Computed values

## PdP4F12 in I-43m, (110) slab
r2SCAN+rVV10 results
specific surface energy: 0.10 J/m²

## Sr2As7I in P213, (111) slab
DFT-r2SCAN results
specific surface energy: 0.32 J/m²

## CuBeGePN4 in I-4, (110) surface
DFT-r2SCAN results
specific surface energy: 1.99 J/m²

## CsBiTe2 in C2/c, (100) slab
r2SCAN+rVV10 results
remark: perhaps lowered by a distortion
specific surface energy: 0.21 J/m²

## CuGaBPO6 in Cc, (11-1) slab
DFT-r2SCAN results
specific surface energy: 0.69 J/m²

## Pt2AuAl in P4/mmm, (102) slab
DFT-r2SCAN results
specific surface energy: 1.43 J/m²

## CoNi3Si8 in I4/mmm, (111) surface, no spin
DFT-r2SCAN results
specific surface energy: 1.49 J/m²

## Li4Cu2SbP in Pmn21, (111) slab
DFT-r2SCAN results
remark: perhaps lowered by a distortion
specific surface energy: 0.50 J/m²

## Zr5Cd4PbB8 in P-6m2, (0001) slab
DFT-r2SCAN results
specific surface energy: 0.13 J/m²

## SrCeGd11Cu3O24 in P-1, (1-10) slab
DFT-r2SCAN results
specific surface energy: 0.83 J/m²

## TaNbC2 in P63/mmc, (10-12) surface
DFT-r2SCAN results
specific surface energy: 2.35 J/m²

## CaNiSi2 in Cmcm, (100) surface, no spin
DFT-r2SCAN results
specific surface energy: 1.23 J/m²

## TlCu3O4 in P4/mmm, (001) slab
r2SCAN+U+rVV10 results
specific surface energy: 0.28 J/m²

## orthorhombic perovskite CdSnO3, (100) slab
DFT-r2SCAN results
specific surface energy: 1.37 J/m²

## SnTa2O6 in C2, (100) slab
DFT-r2SCAN results
specific surface energy: 0.56 J/m²

## BiRuS in P21/c, (100) slab
DFT-r2SCAN results
specific surface energy: 0.94 J/m²